Calculated properties

Calculations on Sc$_{4}$Mg$_{3}$ in I4/mmm with DFT-PBEsol yield a bulk modulus B$_{0}$ of 48 GPa.
With r2SCAN+rVV10, we obtain for Pt$_{3}$In$_{2}$Bi in P6/mmm a bulk modulus B$_{0}$ of 133 GPa.
Calculations on Ni$_{8}$As in I4/mmm with DFT (r2SCAN) yield a bulk modulus B$_{0}$ of 208 GPa.
Calculations on BaPaO$_{3}$ in Pm-3m with DFT (r2SCAN) yield a bulk modulus B$_{0}$ of 125 GPa.
With DFT (r2SCAN), we obtain for NaCa2Ge3O8(OH) in P-1 a bulk modulus B$_{0}$ of 80 GPa.
Calculations on Co2Al9 in P21/c with DFT (r2SCAN) yield a bulk modulus B$_{0}$ of 116 GPa.
With r2SCAN+rVV10, we obtain for ordered CdTe$_{0.5}$S$_{0.5}$ in Pna2$_{1}$ a bulk modulus B$_{0}$ of 52 GPa.
Calculations on La$_{7}$Ga$_{16}$MoO$_{36}$ in Cm with DFT (r2SCAN) yield a bulk modulus B$_{0}$ of 132 GPa.
Calculations on L12 YIn$_{3}$ with DFT-PBEsol yield a bulk modulus B$_{0}$ of 63 GPa.
Calculations on Gd$_{12}$BiTa$_{3}$O$_{28}$ in C2/m with DFT (r2SCAN) yield a bulk modulus B$_{0}$ of 138 GPa.
With r2SCAN+U, we obtain for PbFe$_{2}$(AsO$_{4}$)$_{2}$(OH)$_{2}$ in Cc a bulk modulus B$_{0}$ of 98 GPa.
With DFT (r2SCAN), we obtain for Sr$_{3}$In$_{2}$O$_{6}$ in Pmc2$_{1}$ a bulk modulus B$_{0}$ of 112 GPa.